Crystal, Symmetry, Case, Functional, Remark, Surface energy [J/m²]
Ag5Se, P-62m, "(10-10) surface, 17.5 Å film", DFT-LDA, doubtful: it includes the strain energy of another functional's geometry, 0.98
BaLaPd2Ga2 (11-20) surface, P-3m1, t_film = 9.0 Å, BEEF-vdW, doubtful: it includes the strain energy of another functional's geometry, 0.82
Rh4Al (110) surface, I4/m, t_film = 4.2 Å, DFT (PBEsol), -, 2.86
Ba2CuO4 (001) surface, I4/mmm, t_film = 6.4 Å, r2SCAN+D3(BJ)-ATM, -, 0.51
SrSn5 (010) surface, Immm, t_film = 13.9 Å, r2SCAN meta-GGA, -, 0.63
CaCu2Si, R-3m, "(10-10) surface, 7.1 Å film", SCAN+rVV10, doubtful: it includes the strain energy of another functional's geometry, 1.52
CuSn4 (100) surface, P4/nbm, t_film = 9.4 Å, HSE06 hybrid DFT, doubtful: it includes the strain energy of another functional's geometry, 0.56
Rb2PdH4 (100) surface, P4_2/mnm, t_film = 14.5 Å, WC, doubtful: it includes the strain energy of another functional's geometry, 0.18